## amorphous In-Ga-Zn oxide (In:Ga:Zn = 2:3:1), In atom (bonded to 5 O; 3.92 Å from the defect) at an O vacancy holding two H (charge 0; as two H on metals; the missing O was bonded to 2 In, 1 Ga and 1 Zn; nearest metals In at 1.8 Å, Ga at 2.1 Å, Zn at 2.4 Å, In at 2.4 Å and In at 3.4 Å)
LAK on r2SCAN geometries results
remark: such values missed their lab check, which had only other elements; a learned potential made the glass; the sign means little, as η is near 1
¹¹⁵In quadrupole coupling C_Q (eQV_zz/h): -130 MHz

## Si substituting for Hf at the 180° domain wall on (010) in ferroelectric orthorhombic (Pca2_1) Hf0.5Zr0.5O2, with the tetragonal pattern kept and the polar layers in register, cations ordered in planes that alternate along c, at +1% biaxial strain across the polar axis, charge 0, defect at (0, 0, 0) of the non-polar parent's cell, one defect per 53 Å² of wall, wall moving with oxygen staying in its cation tetrahedron
LDA on r2SCAN+rVV10 geometries results
remark: not checked against measurements
ΔE‡ for motion of the undefected domain wall, same area of wall: 0.138 eV

## reaction Nb(Cp)* → Nb(cyclo[CCHCHCHCH])* + H* on Si-terminated NbSi2(10-12)
harmonic transition-state theory on optB88-vdW//rev-vdW-DF2 results
remark: the same calculation in rev-vdW-DF2 missed its lab check on barriers; the barrier may be too low, as DFT didn't follow the whole path
log10 kf(200 °C) in s⁻¹: -3.7
log10 kf(300 °C) in s⁻¹: -0.9
log10 kf(400 °C) in s⁻¹: 1.1
base-10 logarithm of the per-site reverse rate constant in s⁻¹ at 300 °C and unit coverages: 0.8

## the reaction NH* → H* + N* on Al-terminated γ-TiAl(110)
optB88-vdW//rev-vdW-DF2 results
remark: the same calculation in rev-vdW-DF2 missed its lab check
barrier height from the adsorbed reactant to the transition state: 0.96 eV